Simulation summary

Be4IPTe2 in I-42m, #121 | r²SCAN+rVV10 | net magnetization: 0.00 μB per atom
LiFeO2 in C2/m | DFT-r2SCAN (remark: the magnetic order is undecided) | net magnetization: 0.00 μB per atom
L12 AlNi3 | DFT-r2SCAN | net magnetization: 0.23 μB per atom; vs experiment: saturation moment per atom 0.0563 μB (magnetization measurement)
MgO9Zr4 in C2/m, #12 | DFT-r2SCAN | net magnetization: 0.00 μB per atom